First-principles data

r2SCAN+rVV10 gives MgY4Te5 (space group No. 87) an imaginary part of the dielectric constant due to interband transitions at 0.5 eV of 53, an imaginary part of the dielectric constant due to interband transitions at 0.75 eV of 24, an imaginary part of the dielectric constant due to interband transitions at 1 eV of 13, an imaginary part of the dielectric constant due to interband transitions at 1.25 eV of 6.5, an imaginary part of the dielectric constant due to interband transitions at 1.5 eV of 5.5 and an imaginary part of the dielectric constant due to interband transitions at 2 eV of 2.8.